DFT results

monoclinic copper aluminum germanide Cu<sub>8</sub>AlGe [#4], wavelength: 633, thickness: 10 | DFT-r2SCAN | CIE b* 3 | CIELAB chroma 4 | flat-surface solar absorptance 32 % | visible light transmission (VLT) at 10 nm film thickness 18 % | width of the hyperbolic energy window 0.00 eV | polarised reflectance contrast ΔR at 633 nm 1 points
trigonal Mg<sub>4</sub>Ti<sub>2</sub>O<sub>3</sub>N<sub>3</sub> [#164], wavelength: 555, thickness: 200 | DFT-PBEsol | CIE b* -4 | CIELAB chroma 19 | flat-surface solar absorptance 70 % | visible light transmission (VLT) at 200 nm film thickness 4 % | width of the hyperbolic energy window 0.63 eV | polarised reflectance contrast ΔR at 555 nm 5 points
K14Cu30Au15 [P4/mmm], wavelength: 633, thickness: 10 | DFT-PBEsol | CIE b* -10 | CIELAB chroma 10 | flat-surface solar absorptance 49 % | visible light transmission (VLT) at 10 nm film thickness 40 % | width of the hyperbolic energy window 0.05 eV | polarised reflectance contrast ΔR at 633 nm 7 points
Sr4MgPd [F-43m], wavelength: 633, thickness: 10 | DFT-r2SCAN | CIE b* 10 | CIELAB chroma 10 | flat-surface solar absorptance 37 % | visible light transmission (VLT) at 10 nm film thickness 48 % | width of the hyperbolic energy window 0.00 eV | polarised reflectance contrast ΔR at 633 nm 0 points
tetragonal Ti<sub>4</sub>ON<sub>4</sub> [#87], wavelength: 555, thickness: 200 | DFT-PBEsol | CIE b* -8 | CIELAB chroma 8 | flat-surface solar absorptance 54 % | visible light transmission (VLT) at 200 nm film thickness 1 % | width of the hyperbolic energy window 0.00 eV | polarised reflectance contrast ΔR at 555 nm 13 points
tetragonal strontium iron niobium oxide Sr<sub>3</sub>Fe<sub>2</sub>Nb<sub>4</sub>O<sub>11</sub> [#123], wavelength: 633, thickness: 10 | DFT-r2SCAN | CIE b* 9 | CIELAB chroma 9 | flat-surface solar absorptance 67 % | visible light transmission (VLT) at 10 nm film thickness 67 % | width of the hyperbolic energy window 0.14 eV | polarised reflectance contrast ΔR at 633 nm 15 points
monoclinic iridium ditelluride (IrTe<sub>2</sub>) [#10], wavelength: 1550, thickness: 10 | DFT-r2SCAN | CIE b* 1 | CIELAB chroma 2 | flat-surface solar absorptance 50 % | visible light transmission (VLT) at 10 nm film thickness 22 % | width of the hyperbolic energy window 0.00 eV | polarised reflectance contrast ΔR at 1550 nm 28 points
rhombohedral Y-Mn-Fe compound Y<sub>2</sub>Mn<sub>3</sub>Fe [#166], wavelength: 633, thickness: 10 | DFT-r2SCAN | CIE b* 2 | CIELAB chroma 2 | flat-surface solar absorptance 44 % | visible light transmission (VLT) at 10 nm film thickness 28 %
cubic strontium nickel hydride Sr<sub>8</sub>Ni<sub>7</sub>H<sub>24</sub> [#221], wavelength: 555, thickness: 200 | DFT-PBEsol | CIE b* -12 | CIELAB chroma 14 | flat-surface solar absorptance 51 % | visible light transmission (VLT) at 200 nm film thickness 2 % | width of the hyperbolic energy window 0.00 eV | polarised reflectance contrast ΔR at 555 nm 0 points
trigonal lanthanum aluminum iodide La<sub>4</sub>Al<sub>3</sub>I<sub>6</sub> [#162], wavelength: 555, thickness: 200 | DFT-r2SCAN | CIE b* 4 | CIELAB chroma 10 | flat-surface solar absorptance 73 % | visible light transmission (VLT) at 200 nm film thickness 1 % | width of the hyperbolic energy window 0.04 eV | polarised reflectance contrast ΔR at 555 nm 4 points
orthorhombic zirconium sulfide Zr<sub>6</sub>S [#22], wavelength: 633, thickness: 10 | DFT-r2SCAN | CIE b* 1 | CIELAB chroma 2 | flat-surface solar absorptance 39 % | visible light transmission (VLT) at 10 nm film thickness 21 % | width of the hyperbolic energy window 0.00 eV | polarised reflectance contrast ΔR at 633 nm 2 points
cubic Pd-In compound PdIn [#221], wavelength: 633, thickness: 10 | DFT-PBEsol | CIE b* 2 | CIELAB chroma 3 | flat-surface solar absorptance 32 % | visible light transmission (VLT) at 10 nm film thickness 41 % | width of the hyperbolic energy window 0.00 eV | polarised reflectance contrast ΔR at 633 nm 0 points